Calculated properties

At the transition-state theory with Eckart tunneling on PBE0-D3(BJ)//ωB97X-D3(BJ) level, the gas-phase protolysis AlCl3 + HBr → AlBrCl2 + HCl (remark: the same calculation in ωB97M-V missed its lab check on rates; overstated, as the saddle lies below the reactants) shows a log10 of the rate constant in cm³ molecule⁻¹ s⁻¹ (100 °C, high-pressure limit) of -9.9, a log10 of the rate constant in cm³ molecule⁻¹ s⁻¹ (200 °C, high-pressure limit) of -10.4, a log10 of the rate constant in cm³ molecule⁻¹ s⁻¹ (300 °C, high-pressure limit) of -10.8 and a log10 of the rate constant in cm³ molecule⁻¹ s⁻¹ (400 °C, high-pressure limit) of -11.0.
According to r²SCAN+rVV10, a gain peak (mostly the antisymmetric C-H stretch of CH3 bonded to N) in the infrared difference spectrum (after less before, reacting groups only, field normal to the surface, 20 cm-1 line width) of the step SiMe3(NMe2) → SiMe3* + NMe2* on bare InAs(110) (1.6 nm² cell) (remark: not checked against measurements; the product may have lower forms) has an infrared intensity gained (per cell, as that of one line of the same height) of 6.1 km/mol.
According to r²SCAN-D4/SMD//B3LYP-D4, NH4⁺-assisted In–O cleavage by aqueous HF2⁻ in the In(OH)2(H2O)-OIn(OH)2(H2O) model of In2O3 (3 additional explicit water molecules, 1 M preassociated etchant, incoming ligand binds to the metal first) (remark: this method missed its lab check; includes the metal's uptake of water; the metal may hold too few waters; forms with a further bridge, which can be much lower, were left out) has a Gibbs energy of the reactant complex relative to the separated reactants (25 °C) of -92.2 kJ/mol, a Gibbs energy of the first intermediate relative to the separated reactants (with the bond whole and a new group other than water on the metal, 25 °C) of -103.1 kJ/mol, a Gibbs energy of the second transition state relative to the separated reactants (In-F forms, 25 °C) of -74.6 kJ/mol, a Gibbs energy of the second intermediate relative to the separated reactants (with the bond whole and a new group other than water on the metal, 25 °C) of -107.0 kJ/mol and a Gibbs energy of the third transition state relative to the separated reactants (In-O breaks, 25 °C) of -67.3 kJ/mol.
At the PBEsol on HSE06 geometries level, Cr on Si's site in Si2N2O (space group Cmc21) (charge 0, spin 1, about C1 symmetry, nucleus: Si with 1 O at 1.62 Å and 3 N at 1.71 to 1.73 Å, 3.14 Å from the atom with the most spin) shows a net spin on the atom (in its Voronoi cell) of 0.011 electrons.
According to PBE0-D4//rev-vdW-DF2, solid Fe(C13H9)(C5H5) (C13H9 has SMILES c1ccc2c(c1)cc1cccc[c-]12) (molecular crystal, space group Cmc21, 2 formula units per primitive cell) (remark: the same calculation in rev-vdW-DF2 missed its lab check on differences between like compounds) has a static sublimation energy (no vibrations) of 103.9 kJ/mol, a sublimation enthalpy at 298 K of 98.1 kJ/mol and a D4 dispersion part of the static sublimation energy of 109.6 kJ/mol.
According to optB88-vdW//rev-vdW-DF2, the dissociation of Ru(acac)3* into Ru(acac)2* and acac* on Ru(10-15) with 10.6 preadsorbed B atoms per nm² (1.69 nm² cell, acac: acetylacetonate) (remark: the same calculation in rev-vdW-DF2 missed its lab check on clean surfaces' barriers; the surface itself rearranges; the search may have missed a lower arrangement of the layer; DFT didn't follow the whole path) has an energy of the transition state relative to the gas-phase reactant of -2.46 eV.
At the DFT-r2SCAN level, an O atom (bonded to 4 In; 2.99 Å from the defect) at an O vacancy holding one H (charge -1; as H on metal; the missing O was bonded to 2 In and 1 Ga; nearest metals In at 1.6 Å, In at 2.1 Å, Ga at 2.4 Å, Zn at 3.6 Å and In at 3.9 Å) in amorphous oxide with a metal composition of In:Ga:Zn = 10:1:1 (remark: such values missed their lab check; a learned potential made the glass; it may ionize in a larger cell; metals trap two of the electrons, and in HSE06 such forms are almost never as stable as charge +1) shows a quadrupole coupling C_Q of ¹⁷O of -3.16 MHz and a field-gradient asymmetry η of 0.38.
According to r²SCAN+rVV10//rev-vdW-DF2, the surface reaction N2O_ads → N2_ads + O_ads on Mo(110) with 4.5 × 10¹⁴ cm⁻² of preadsorbed N(CH3)2 (A = 1.12 nm²) (remark: the same calculation in rev-vdW-DF2 missed its lab check on clean surfaces' barriers; the barrier may be far too high, as the path may not begin at the reactant's lowest pose; the barrier may be far too high, as the top wasn't joined to the reactant; no saddle, as the path falls straight to the products) has an energy of the proposed path's top above the separately adsorbed products of 3.92 eV.
According to RPBE on r²SCAN geometries, Ge on Ti's site in TiTaN2 (space group I41/amd) (an ordered alloy) (remark: not checked against measurements) has a solution energy (against bulk Ge and bulk Ti) of 5.19 eV.
According to DFT-r2SCAN, In_i in cubic indium phosphide (space group F-43m) (ground-state configuration in each charge state) has a relaxation volume (charge +3, Fermi level at the valence band top) of 34.3 Å³, a relaxation volume (charge +3, Fermi level at the conduction band bottom) of 75.4 Å³, a slope of the formation energy with tensile biaxial strain in the (001) plane (charge +3, Fermi level at the valence band top) of -133 meV/% and a slope of the formation energy with tensile strain under uniaxial stress along [110] (charge +3, Fermi level at the valence band top) of -66 meV/%.
At the DFT-r2SCAN level, a freestanding [001]-oriented nanowire, 1.3 nm in diameter, of hafnium disilicide (HfSi2) (space group Cmcm) (30 atoms per unit cell, composition Hf10Si20) shows a density of states at the Fermi level of 0.391 states/(eV atom).
According to harmonic transition-state theory on rev-vdW-DF2, the decomposition of SiH2Cl2* to SiHCl2* + H* over silicon-terminated Mo3Si(110) with preadsorbed oxygen (17.0 atoms/nm²) (A = 1.35 nm²) (remark: this method missed its lab check on clean surfaces' barriers; the layer has a lower arrangement that the search missed; the barrier may be too high, as the path starts above the reactants' lowest state; the surface itself rearranges; counts from the reactant's rearranged layer; the top may be too high, as its layer is in a higher form than the reactant's; the search may have missed a lower arrangement of the layer; may include a further rebuilding of the surface) has a log10 of the reaction probability per collision from the gas (300 °C, if the layer doesn't block it) of -55.7.
At the LAK on r²SCAN geometries level, an In atom (bonded to 6 O; to 5 O without the defect; 3.86 Å from the defect) at an O vacancy (charge +2; the missing O was bonded to 1 In, 2 Ga and 1 Zn; nearest metals Zn at 2.2 Å, Ga at 2.3 Å, Ga at 2.4 Å, In at 2.5 Å and Zn at 3.4 Å) in amorphous oxide with a metal composition of In:Ga:Zn = 3:1:2 (remark: such values missed their lab check, which had only other elements; a learned potential made the glass) shows a quadrupole coupling C_Q of ¹¹⁵In of -205 MHz.
At the rev-vdW-DF2 level, adsorbed Al(CH3)2 on Al-terminated Al3Ta(110) carrying 5.7 pre-adsorbed I per nm² (A = 1.4 nm²) (remark: this method missed its lab check on clean surfaces; an adsorbed state may be short-lived; it binds differently on the clean surface) shows a change in adsorption energy from the clean surface (positive if weaker) of -0.34 eV.
According to DFT-r2SCAN, the zinc-blende phase of Al0.75Sc0.25N in which silicon substitutes for 4.17% of the cations and carbon for 4.17% of the anions (σ = 0, single SQS configuration, Al34Sc12Si2C2N46) (remark: the same calculation in HSE06 missed its lab check) has a theoretical band gap (counting any defect levels) of 2.8 eV.
According to DFT-PBEsol, perovskite SrHfO3 with 1 In for Hf and 1 interstitial H in 8 formula units (lowest arrangement found, stress-free, space group P1, pseudocubic axes a ≤ b ≤ c, single domain at 0 K and fixed strain) (remark: the same calculation in r2SCAN+rVV10 missed its lab check) has a lowest principal static permittivity of 23.6, a middle principal static permittivity of 26.9 and a highest principal static permittivity of 32.0.
At the DFT-HSE06 level, Er_Zn in zinc-blende ZnTe shows a distance from the Er atom to its nearest neighbour, Te (charge -1) of 2.87 Å and a displacement of the Er atom from the lattice site (charge -1) of 0.33 Å.
According to transition-state theory on HSE06//r²SCAN+rVV10 with r²SCAN+rVV10's prefactor, C_1 on monolayer WS2 (remark: the same calculation in r2SCAN+rVV10 missed its lab check on barriers; assumes that the spin changes freely along the path) has a rate per path of hopping in the easiest direction (25 °C) of 0.12 s⁻¹, a rate per path of hopping in the easiest direction (100 °C) of 57 s⁻¹, a rate per path of hopping in the easiest direction (250 °C) of 65000 s⁻¹ and a rate per path of hopping in the easiest direction (400 °C) of 3.2e+06 s⁻¹.
At the HSE06 (partly with r²SCAN force constants) + T-matrix and Boltzmann transport level, Se_Si in diamond cubic silicon (space group Fd-3m) (neutral, defect concentration 1 × 10²⁰ cm⁻³) (remark: the same calculation in r2SCAN missed its lab check; rough, as its electronic state depends on the k-points; the force constants are rough) shows a mean phonon-defect scattering rate (1 THz) of 0.46 ns⁻¹, a mean phonon-defect scattering rate (1.5 THz) of 2.8 ns⁻¹, a mean phonon-defect scattering rate (2 THz) of 13 ns⁻¹, a mean phonon-defect scattering rate (3 THz) of 320 ns⁻¹, a mean phonon-defect scattering rate (4 THz) of 170 ns⁻¹ and a mean phonon-defect scattering rate (6 THz) of 160 ns⁻¹.
According to ωB97M-V/C-PCM//B3LYP-D4 with no outer waters and a literature proton hydration energy, the solution-phase equilibrium [Ce(C2O4)2(H2O)4]⁻ ⇌ [Ce(C2O4)2(OH)(H2O)2]²⁻ + H2O + H⁺ in water (ligand, in any protonation state: oxalate) (remark: the same calculation in ωB97M-V/SMD missed its lab check) has a pKa at 25 °C of 13.3.
At the LAK on r²SCAN geometries level, a Ga atom (bonded to 5 O; to 4 O without the defect; 3.65 Å from the defect) at interstitial H (charge -1; as a hydroxyl; nearest metals Ga at 2.4 Å, Ga at 2.5 Å, In at 2.6 Å, In at 2.9 Å and Ga at 3.3 Å) in amorphous oxide with a metal composition of In:Ga:Zn = 3:2:1 (remark: such values missed their lab check; a learned potential made the glass; metals trap two of the electrons, and in HSE06 such forms are almost never as stable as charge +1) shows a quadrupole coupling C_Q of ⁷¹Ga of -13.1 MHz.
According to r²SCAN on r²SCAN+rVV10 geometries, the reaction La-O + H2 → La-H + H-O of one molecule with one La-O bond in amorphous-phase La2O3 (single 2.44 Å bond chosen for low ETS, 6 O around the attacked La and 4 La around the leaving O, whose other bonds make 90°, 119° and 137° with this one) (remark: the same calculation in r2SCAN+rVV10 missed its lab check on reaction energies; a learned potential made the glass; other bonds change too; the search is unsure in glasses with a metal; the attacked bond doesn't fully break) has a reaction energy (from the free gas and the empty glass, negative if favourable) of -0.10 eV.
According to r²SCAN+rVV10, a free-standing (100) film of 8 cation layers cut from tetragonal (P42/nmc) Hf0.5Zr0.5O2 (indexed on a 3.6 × 3.6 × 5.2 Å cell, Hf and Zr in alternate planes, with 1 HF taken up on each face per 37 Å² cell) (remark: not checked against measurements) has an energy of the crystal that it was cut from relative to the bulk monoclinic (P21/c) phase of 94.5 meV per cation.
At the HSE06 on r²SCAN geometries level, an added Ca atom in a-Si2N2O (average of the lowest-energy sites of the cells) (remark: not checked against measurements; a learned potential made the glass; the guest binds to a flaw of the glass in some cells; a charge between them is left out, as it didn't stay on the guest) shows a transition level above valence band (+2/0) of 2.09 eV.